monoclinic Sb1 Se3 Te1 in P21/m by r²SCAN+rVV10 -> average net Bader charge per Sb atom 0.99 e, average net Bader charge per Te atom 0.52 e, average net Bader charge per Se atom -0.51 e
monoclinic MgCr2Pd8 intermetallic in C2/m by DFT (r2SCAN) -> average net Bader charge per Mg atom 1.61 e, average net Bader charge per Cr atom 0.95 e, average net Bader charge per Pd atom -0.44 e
Cs2CdMnCl6 in Fm-3m by r²SCAN+U+rVV10 -> average net Bader charge per Cs atom 0.87 e, average net Bader charge per Cd atom 1.24 e, average net Bader charge per Mn atom 1.47 e, average net Bader charge per Cl atom -0.74 e
monoclinic Pd2 Se1 Te3 in C2/m by r²SCAN+rVV10 -> average net Bader charge per Pd atom -0.04 e, average net Bader charge per Te atom 0.11 e, average net Bader charge per Se atom -0.24 e
BaMg2PtGe in I4mm by DFT (r2SCAN) -> average net Bader charge per Ba atom 1.24 e, average net Bader charge per Mg atom 1.49 e, average net Bader charge per Pt atom -2.28 e, average net Bader charge per Ge atom -1.94 e
Chevrel-phase MgMo3Se4 in P-1 by DFT (r2SCAN) -> average net Bader charge per Mg atom 1.67 e, average net Bader charge per Mo atom 0.78 e, average net Bader charge per Se atom -1.00 e
BaSrAm2O6 in P21/m by DFT (r2SCAN) -> average net Bader charge per Ba atom 1.56 e, average net Bader charge per Sr atom 1.62 e, average net Bader charge per Am atom 2.28 e, average net Bader charge per O atom -1.29 e
monoclinic sodium calcium tantalum sulfide Na3Ca2TaS6 in C2/m by DFT (r2SCAN) -> average net Bader charge per Na atom 0.87 e, average net Bader charge per Ca atom 1.50 e, average net Bader charge per Ta atom 2.32 e, average net Bader charge per S atom -1.32 e
monoclinic Ba3Sr3Ca8 intermetallic in C2/m by DFT (r2SCAN) -> average net Bader charge per Ba atom 0.46 e, average net Bader charge per Sr atom 0.32 e, average net Bader charge per Ca atom -0.23 e
trigonal Br4 Cl3 Cr3 S1 in P3m1 by r²SCAN+U+rVV10 -> average net Bader charge per Cr atom 1.51 e, average net Bader charge per S atom -0.78 e, average net Bader charge per Br atom -0.49 e, average net Bader charge per Cl atom -0.60 e
hexagonal yttrium chromium carbide Y12Cr5C15 in P-62m by DFT (r2SCAN) -> average net Bader charge per Y atom 1.79 e, average net Bader charge per Cr atom 0.53 e, average net Bader charge per C atom -1.61 e
SrPt6Au6 in Immm by DFT (r2SCAN) -> average net Bader charge per Sr atom 1.50 e, average net Bader charge per Pt atom -0.19 e, average net Bader charge per Au atom -0.06 e
orthorhombic S6 Sb1 Y3 in Cmc21 by DFT (r2SCAN) -> average net Bader charge per Y atom 2.05 e, average net Bader charge per Sb atom 1.25 e, average net Bader charge per S atom -1.23 e
rhombohedral Mg2Au4ZnIn intermetallic in R-3m by DFT (r2SCAN) -> average net Bader charge per Mg atom 1.64 e, average net Bader charge per Au atom -1.10 e, average net Bader charge per Zn atom 0.55 e, average net Bader charge per In atom 0.58 e
rhombohedral Mg5Bi intermetallic in R32 by DFT (r2SCAN) -> average net Bader charge per Mg atom 0.51 e, average net Bader charge per Bi atom -2.57 e
tetragonal HfZr2Co2 intermetallic in P4/mbm by DFT (r2SCAN) -> average net Bader charge per Hf atom 0.71 e, average net Bader charge per Zr atom 1.25 e, average net Bader charge per Co atom -1.61 e
Na4Ti5O12 in C2/m by DFT (r2SCAN) -> average net Bader charge per Na atom 0.88 e, average net Bader charge per Ti atom 2.30 e, average net Bader charge per O atom -1.25 e
rhombohedral La8Rh3IrAu4 intermetallic in R-3m by DFT (r2SCAN) -> average net Bader charge per La atom 1.44 e, average net Bader charge per Rh atom -1.62 e, average net Bader charge per Ir atom -1.82 e, average net Bader charge per Au atom -1.20 e
Rb4Sc3PaSe8 in R-3m by r²SCAN+rVV10 -> average net Bader charge per Rb atom 0.77 e, average net Bader charge per Sc atom 1.78 e, average net Bader charge per Pa atom 2.04 e, average net Bader charge per Se atom -1.31 e
orthorhombic Ba2AgAu3 intermetallic in Fmmm by DFT (r2SCAN) -> average net Bader charge per Ba atom 1.35 e, average net Bader charge per Ag atom -0.37 e, average net Bader charge per Au atom -0.78 e
Bi3O2(PO4)2 in P-1 by DFT (r2SCAN) -> average net Bader charge per Bi atom 2.11 e, average net Bader charge per P atom 3.86 e, average net Bader charge per O atom -1.40 e
tetragonal Ca4MgAg intermetallic in P4/mmm by DFT (r2SCAN) -> average net Bader charge per Ca atom 1.10 e, average net Bader charge per Mg atom -2.29 e, average net Bader charge per Ag atom -2.11 e
Cu2(SO4)3 in R-3 by DFT (r2SCAN) -> average net Bader charge per Cu atom 1.59 e, average net Bader charge per S atom 4.10 e, average net Bader charge per O atom -1.29 e
tetragonal Nd5Mg41 intermetallic in I4/m by DFT (r2SCAN) -> average net Bader charge per Nd atom 1.00 e, average net Bader charge per Mg atom -0.05 e
orthorhombic cesium lithium protactinium selenide CsLiPaSe3 in Cmcm by r²SCAN+rVV10 -> average net Bader charge per Cs atom 0.80 e, average net Bader charge per Li atom 0.87 e, average net Bader charge per Pa atom 2.10 e, average net Bader charge per Se atom -1.26 e
Rb4InI5 in I4 by r²SCAN+rVV10 -> average net Bader charge per Rb atom 0.82 e, average net Bader charge per In atom 0.63 e, average net Bader charge per I atom -0.78 e
Pd4Te in Fdd2 by DFT (r2SCAN) -> average net Bader charge per Pd atom -0.10 e, average net Bader charge per Te atom 0.42 e
rhombohedral ZrAu4Ga2 intermetallic in R-3m by DFT (r2SCAN) -> average net Bader charge per Zr atom 1.81 e, average net Bader charge per Au atom -0.74 e, average net Bader charge per Ga atom 0.58 e
orthorhombic WNi5Pt6 intermetallic in Immm by DFT (r2SCAN) -> average net Bader charge per W atom 1.36 e, average net Bader charge per Ni atom 0.34 e, average net Bader charge per Pt atom -0.51 e
triclinic C32H20Cl4F6N4NiS2 in P-1 by r²SCAN+rVV10 -> average net Bader charge per N atom -1.43 e, average net Bader charge per H atom 0.12 e, average net Bader charge per Ni atom 0.76 e, average net Bader charge per C atom 0.21 e, average net Bader charge per S atom 0.47 e, average net Bader charge per Cl atom -0.25 e
monoclinic Sc8Ni2Al intermetallic in C2/m by DFT (r2SCAN) -> average net Bader charge per Sc atom 0.90 e, average net Bader charge per Ni atom -2.59 e, average net Bader charge per Al atom -2.02 e
hexagonal Al3 Cu1 Ir1 Ni1 Zr3 in P-6 by DFT (r2SCAN) -> average net Bader charge per Zr atom 1.56 e, average net Bader charge per Ni atom -3.05 e, average net Bader charge per Ir atom -3.16 e, average net Bader charge per Cu atom -1.77 e, average net Bader charge per Al atom 1.10 e